Formula & System & Functional & Remark & Al 2p3/2 binding energy (referenced to the vacuum level of the adsorbate-free surface, calibrated to one measured line) [eV] \\
\hline
bare amorphous Al$_{2}$O$_{3}$ substrate & surface Al atom (bonded to 3 O, and to C of the adsorbate; 0.2 Å below the adsorbate-free surface's top heavy atom) beside reacted GaMe3 (split into C2H6Ga (on O) and CH3 (on Al)), surface concentration Γ = 0.90 nm⁻² & r2SCAN ΔSCF on r2SCAN+rVV10 geometries & its lab check passed, but had no case like this; one small patch, and a learned potential made the glass; its calibration, in a metal, may not carry over; other products may be lower & 79.00 \\